Calculated properties

When an O atom (in CO; bonded to C) of reacted tricarbonyl(2,3-dimethylbutadiene)ruthenium (split into C8H10O2Ru (on Al and Ru) and CO (on Ru)) on clean RuAl(110) (coverage 1.00 per nm²) is calculated with PBEsol ΔSCF on r²SCAN+rVV10 geometries (remark: not checked against measurements; other products may be lower), the core-level O 1s binding-energy shift (relative to O bonded to C in gaseous Ru(dmbd)(CO)3, after adding the adsorbate-free surface's work function) is -3.54 eV.
We ran r²SCAN on r²SCAN+rVV10 geometries on the reaction Si-N + H2S → Si-SH + H-N of one molecule with one Si-N bond in amorphous Si3N4 network (at one 1.65 Å bond picked as typical, with the attacked Si bonded to 4 N, and the leaving N to 2 Si at an angle of 129° to the bond) (remark: not checked against measurements; a learned potential made the glass) and found that its energy of the molecule beside the bond before it reacts (relative to the free gas and the empty glass) is 4.44 eV.
We ran harmonic transition-state theory on RPBE//rev-vdW-DF2 on the bond scission CH3OH(a) → CH3O(a) + H(a) on Mo(110) with an ethylbenzene adlayer of 1.7 molecules/nm² (1.75 nm² cell, PhEt: ethylbenzene) (remark: the search may have missed a lower arrangement of the layer) and found that its log10 of the backward rate constant in s⁻¹ (300 °C, per site at unit coverages) is -0.8.
We ran HSE06 on interstitial C in h-BN [P63/mmc] (remark: a lower state may be missing; the host's gap may be too narrow; this method missed its lab check) and found that its transition level above valence band (0/-1) is 2.22 eV, its transition level below conduction band (0/-1) is 3.29 eV, its transition level above valence band (-1/-2) is 3.79 eV and its transition level below conduction band (-1/-2) is 1.72 eV.
We ran r2SCAN on a Zn atom (bonded to 3 O; to 4 O without the defect; 2.63 Å from the defect) at an O vacancy holding one H (charge +1; as H on metal; the missing O was bonded to 1 In, 1 Ga and 2 Zn; nearest metals Zn at 1.6 Å, In at 2.2 Å, Zn at 2.6 Å, Ga at 3.1 Å and In at 3.4 Å) in amorphous InGaZnO4 generated with a cooling rate of 270 K/ps (remark: not checked against measurements; a learned potential made the glass; includes a lasting rearrangement of the glass; without the cell's charged background, about 0.2 eV higher per unit of positive charge; with the core hole its sign may differ) and found that its initial-state Zn 1s binding-energy shift (relative to its element's mean in the defect-free film) is 0.80 eV and its initial-state Zn 1s binding-energy shift (relative to the same atom without the defect) is 0.47 eV.
We ran r²SCAN-D4//ωB97X-D3(BJ) on the gas-phase ion-pair formation e⁻ + n-C6H14 → nPr⁺ (rearranged) + nPr⁻ + e⁻ (parent molecule: hexane) (remark: not checked against measurements) and found that its thermochemical threshold energy at 0 K is 10.78 eV.
When the gas-phase dissociation GeCl2(OMe)⁺ → GeCl2 + OCH3⁺ (rearranged) is calculated with ωB97M-V//ωB97X-D3(BJ) (remark: not checked against measurements), the dissociation energy at 0 K is 0.73 eV.
When the reactant complex of the gas-phase silylation ScBr3 + SiH4 → Sc(SiH3)Br2 + HBr (singlet) is calculated with PBE0-D3(BJ)//ωB97X-D3(BJ) (remark: not checked against measurements), the enthalpy at 298 K relative to the separated reactants is -43.0 kJ/mol.
When an isolated neutral He–Li atom pair (lowest electronic state found, relative to the separate atoms) is calculated with scalar-relativistic r²SCAN (remark: not checked against measurements), the interaction energy (1.2 Å apart) is 1.470 eV, the interaction energy (1.3 Å apart) is 1.008 eV, the interaction energy (1.4 Å apart) is 0.724 eV, the interaction energy (1.5 Å apart) is 0.548 eV, the interaction energy (1.6 Å apart) is 0.437 eV and the interaction energy (1.8 Å apart) is 0.312 eV.
We ran r2SCAN on an interstitial N2 molecule in amorphous In-Ga-Zn oxide (In:Ga:Zn = 5:1:3) (charge 0, as an N2 molecule, with N bonded to no metal, and N bonded to Zn at 2.40 Å) (remark: a learned potential made the glass) and found that its N-N bond length is 1.098 Å, its highest harmonic wavenumber of the defect's atoms, with the host held is 2330 cm-1 and its mean Bader charge of that N is -0.07 e.
We ran r²SCAN+rVV10 on monoclinic (P21/c) ZrO2 with La on 6.25% of the cation sites and compensating vacancies on 1.56% of the O sites (clamped to the polar phase's (111) plane at -3% biaxial strain, in its own lowest orientation, one quasi-random Zr30La2O63 cell) and found that its mean Born effective charge of La is 4.35 e, its mean Born effective charge of Zr is 5.30 e and its mean Born effective charge of O is -2.66 e.
When the aqueous cleavage of the Si-C bond of Si(OH)3-CH2OH (a cluster model of a low-k film, as made or after a plasma) by acid hydrolysis with H3O⁺ (3 further explicit waters, etchant at 1 mol/L, dissociative path) is calculated with ωB97M-V/C-PCM//B3LYP-D4 (remark: this method missed its lab check; probably too high, as the hydronium must stay beside the bond), the Gibbs energy of the reactant complex relative to the separated reactants (25 °C) is 24.1 kJ/mol, the Gibbs energy of the first transition state relative to the separated reactants (Si-C breaks and H transfer, 25 °C) is 183.4 kJ/mol, the Gibbs energy of the intermediate relative to the separated reactants (with the bond broken and nothing in its place, 25 °C) is 108.5 kJ/mol and the Gibbs energy of the product complex relative to the separated reactants (25 °C) is -87.9 kJ/mol.
When the gas-phase dissociative ionization e⁻ + Mo(C4H6)(CO) → Mo(CO)⁺ + 1,3-C4H6 + 2 e⁻ (ligand: butadiene) is calculated with PBE0-D3(BJ)//ωB97X-D3(BJ) (remark: not checked against measurements), the thermochemical threshold energy at 0 K is 9.31 eV.
We ran ωB97M-V/SMD//B3LYP-D4 on the first transition state in the aqueous cleavage of the Si-O bond of Si(OH)3-OSn(OH)3 (a cluster model of a silicate of Sn) by OH⁻ (3 further explicit waters, etchant at 1 mol/L, associative path; at this point: Si-O forms and 2 H transfers) and found that its Si-O Wiberg bond order (bond to the leaving group) is 0.62, its intrinsic atomic orbital charge on the central Si is 1.86 e, its intrinsic atomic orbital charge on the leaving O is -0.92 e and its Si-O Wiberg bond order (forming bond) is 0.44.
When an O atom (neighbours Ga at 1.86 Å (which has 5 O), In at 2.08 Å (5 O), In at 2.08 Å (5 O)) in amorphous In-Ga-Zn oxide (In:Ga:Zn = 1:2:1) (defect-free, quenched sample 2, 1 eV broadening, energy scale calibrated to ZnO's measured peak) is calculated with LAK with a full core hole on r²SCAN geometries (remark: such values missed their lab check; a learned potential made the glass), the onset of the O K-edge absorption (where the cross-section reaches 0.25 Mb) is 531.01 eV, the centroid of the O K-edge absorption (over 528 to 548 eV) is 538.82 eV, the peak energy of the O K-edge absorption (1st of 5 peaks) is 532.1 eV, the peak energy of the O K-edge absorption (2nd of 5 peaks) is 535.5 eV, the peak energy of the O K-edge absorption (3rd of 5 peaks) is 537.7 eV and the peak energy of the O K-edge absorption (4th of 5 peaks) is 541.9 eV.
When the reaction AlMe3 → C3H8Al* + H* (by C-H scission; AlMe3 = trimethylaluminium) at a full inhibitor layer of butanethiol (bound by BuSH → C4H9S* + ½ H2; 5.7 per nm²), less one molecule per cell, on Ru(0001) (clean surface) (1.57 nm² cell) is calculated with rev-vdW-DF2//r²SCAN+rVV10 (remark: not checked against measurements; from a constrained structure, not a true saddle; the top may be a constrained point on the way into the layer), the transition-state energy (relative to the separated reactants) is 0.01 eV and the shift of the transition-state energy by the inhibitor (inhibited less uninhibited surface, each at its best site) is 1.30 eV.
When (Ca, Ti)-codoped w-Al0.67Sc0.33N with Ca on 4.17% and Ti on 4.17% of cation sites (stress-free, one quasi-random Al28Sc16Ti2Ca2N48 cell, single domain) is calculated with r²SCAN+rVV10, the clamped-ion piezoelectric constant e33 is -0.52 C/m², the internal-strain part of the piezoelectric constant e33 is 3.11 C/m² and the clamped-ion elastic constant C33 is 348 GPa.
When gaseous SiEtCl3⁻ (doublet, anion of: trichloro(ethyl)silane) is calculated with ωB97X-D3(BJ), the largest Cl-Si-Cl angle is 157 degrees.
We ran B2GP-PLYP-D3(BJ)//ωB97X-D3(BJ) on the TaCl4 + F⁺ + 2e⁻ channel in the electron ionization of gas-phase TaFCl4 (remark: not checked against measurements) and found that its thermochemical threshold energy at 0 K is 22.77 eV.
When an O atom (of a hydroxyl; neighbours Zn at 1.96 Å (which has 4 O), Zn at 2.03 Å (4 O), In at 2.46 Å (4 O); H at 0.976 Å; 0.98 Å from the defect) at interstitial H (charge -1; as a hydroxyl; nearest metals Zn at 2.3 Å, Zn at 2.4 Å, Zn at 2.4 Å, Zn at 2.5 Å and In at 2.8 Å) in amorphous indium zinc oxide with an atomic In:Zn ratio of 1:5 is calculated with r2SCAN (remark: such values missed their lab check; a learned potential made the glass; it may ionize in a larger cell; metals trap two of the electrons, and in HSE06 such forms are almost never as stable as charge +1), the quadrupole coupling C_Q of ¹⁷O is -5.51 MHz and the field-gradient asymmetry η is 0.77.
When As diffusing interstitially in ferroelectric orthorhombic hafnium(IV) oxide (path: the lowest for long-range travel along one line, charge -1) is calculated with PBEsol (remark: a rival form or path lies close; not checked against measurements), the migration volume (positive if pressure raises the barrier) is -3.2 Å³, the slope of the migration barrier with tensile biaxial strain in the (001) plane is 175 meV/% and the slope of the migration barrier with tensile strain under uniaxial stress along [100] is 23 meV/%.
When transition state 2 for aqueous-phase rupture of the Ge–O bond by H₂O in a Ge(OH)3-OGe(OH)3 cluster representing GeO2 (3 further explicit waters, in pure water, associative path; at this point: H transfer) is calculated with ωB97M-V/SMD//B3LYP-D4, the Ge-O Wiberg bond order (bond to the leaving group) is 0.55, the intrinsic atomic orbital charge on the central Ge is 1.73 e and the intrinsic atomic orbital charge on the leaving O is -0.94 e.
When the reaction [C4H7O]* + RuCp2 → C5H5* + [C4H7O]Ru(C5H5)* (RuCp2 = bis(cyclopentadienyl)ruthenium) at a full inhibitor layer of butanal (bound by butanal → C4H7O* + ½ H2; 5.6 per nm²), less one molecule per cell, on clean TiN(100) (1.78 nm² cell) is calculated with rev-vdW-DF2//r²SCAN+rVV10 (remark: not checked against measurements; from a constrained structure, not a true saddle; the constraint may raise the top), the transition-state energy (relative to the separated reactants) is 3.18 eV and the activation barrier (from the adsorbed state) is 3.66 eV.
When an O atom (bonded to 3 In; 2.93 Å from the defect) at an O vacancy holding one H (charge +1; as H on metal; the missing O was bonded to 4 In; nearest metals In at 2.1 Å, In at 2.2 Å, In at 2.3 Å, In at 3.0 Å and Ga at 3.3 Å) in amorphous indium gallium oxide with an atomic In:Ga ratio of 3:1 is calculated with LAK on r²SCAN geometries (remark: such values missed their lab check; a learned potential made the glass), the quadrupole coupling C_Q of ¹⁷O is 4.46 MHz.
We ran rev-vdW-DF2//r²SCAN+rVV10 on the removal of one surface atom as IrBr3(g) on initially bare Ir(111), after adsorbing 7.9 Br per nm² (0.76 nm² cell) (remark: not checked against measurements; an upper bound) and found that its removal energy (at the easiest site found, with any ligands taken from the surface) is 6.17 eV.
When the gas-phase fragmentation of ZrOCl2⁺ to Cl⁺ and neutral ZrOCl is calculated with ωB97M-V//ωB97X-D3(BJ) (remark: not checked against measurements), the dissociation energy at 0 K is 7.50 eV.
We ran ωB97M-V//ωB97X-D3(BJ) on the gas-phase dissociative electron attachment e⁻ + ZrCpCl3 → ZrCl3 + Cp⁻ (remark: not checked against measurements) and found that its thermochemical threshold energy at 0 K is 2.44 eV.
We ran RPBE + transition-state theory with a kT/h prefactor on a regular Ga-O bond near the interface of Al2O3 on GaN(0001) (0.1 Å into the amorphous Al2O3 from interface 1, the Ga face, (0001), of GaN against Al2O3, total charge 0, reaction: Ga-O + H2 → Ga-H + H-O) (remark: one path at one site in one model; not checked against measurements) and found that its log10 of the zero-point-corrected forward rate per second (at 125 °C) is 2.0 and its log10 of the zero-point-corrected forward rate per second (at 400 °C) is 6.7.
When a complex of a H interstitial defect and a monovacancy in cubic diamond (carbon) (charge -2, spin 1/2, about Cs symmetry, nucleus: C with 4 C at 1.48 to 1.55 Å, 1.48 Å from the atom with the most spin, mean of 2 alike, the higher in isotropic coupling's size of 2 such) is calculated with DD-PBE0 on HSE06 geometries, the isotropic ¹³C hyperfine coupling a is -14.0 MHz, the axial ¹³C hyperfine coupling b (A∥ = a + 2b) is 0.82 MHz and the net spin on the atom (in its Voronoi cell) is -0.004 electrons.
When the aqueous cleavage of the Al-O bond of Al(OH)2(H2O)-OSi(OH)3 (a cluster model of a silicate of Al) by oxalic acid (3 further explicit waters, etchant at 1 mol/L, a path on which the metal first binds the new group) is calculated with ωB97M-V/C-PCM//B3LYP-D4 (remark: this method missed its lab check; the metal has fewer neighbors than in many solids, so may react far more easily than its film; the metal may hold too few waters; ωB97M-V's barriers on metals are below measured ones; forms with a further bridge, which can be much lower, were left out), the Gibbs energy barrier at 25 °C (largest rise from the reactants or any minimum reached first) is 65.6 kJ/mol and the log10 of the Eyring rate per bond in s⁻¹ (25 °C, 1 mol/L of etchant) is 1.3.
When an isolated neutral Co–Cu atom pair (lowest electronic state found, relative to the separate atoms) is calculated with scalar-relativistic ωB97M-V (remark: not checked against measurements), the interaction energy (1.2 Å apart) is 30.23 eV, the interaction energy (1.3 Å apart) is 19.00 eV, the interaction energy (1.4 Å apart) is 11.74 eV, the interaction energy (1.5 Å apart) is 6.900 eV, the interaction energy (1.6 Å apart) is 3.731 eV and the interaction energy (1.8 Å apart) is 0.373 eV.
When Hf0.5Zr0.5O2 in the polar orthorhombic Pca2_1 structure with Y replacing 6.25% of the cations and O vacancies on 1.56% (compensating) and 1.56% (uncompensated) of the O sites (stress-free, one quasi-random Hf15Zr15Y2O62 cell, single domain, axis 1 the long one and 3 along the polarization as counted from fluorite) is calculated with r2SCAN (remark: not checked against measurements), the elastic constant C11 is 345 GPa, the elastic constant C22 is 379 GPa, the elastic constant C33 is 373 GPa, the elastic constant C23 is 126 GPa, the elastic constant C13 is 107 GPa and the elastic constant C12 is 137 GPa.